Calculated properties

tetragonal In₈AlAs₉ (space group I4̄m2) by HSE06 -> calculated band gap with spin-orbit coupling 0.56 eV
PdHf11O24 (space group P1) by HSE06 -> calculated band gap with spin-orbit coupling 3.27 eV
monoclinic ordered Hg₀.₂₅Zn₀.₇₅GeI₄ (space group Pm) by HSE06 -> calculated band gap with spin-orbit coupling 2.50 eV
triclinic In₂Ga₁₃RhO₂₄ (space group P1) by r²SCANh -> calculated band gap with spin-orbit coupling 2.28 eV, density 6.23 g/cm³, energy above competing phases 37 meV/atom
Mg5Cd24SnSe30 (space group C2) by HSEsol -> calculated band gap with spin-orbit coupling 0.89 eV
Zr15V2W31O128 (space group R3) by HSE06 -> calculated band gap with spin-orbit coupling 2.39 eV
orthorhombic Ti₃Sn₁₂OsO₃₂ (space group Fmmm) by r²SCANh -> calculated band gap with spin-orbit coupling 1.73 eV, density 6.78 g/cm³, energy above competing phases 24 meV/atom
monoclinic Ca₈HgGe₁₅O₄₀ (space group Pm) by r²SCANh -> calculated band gap with spin-orbit coupling 2.43 eV, density 5.34 g/cm³, energy above competing phases 28 meV/atom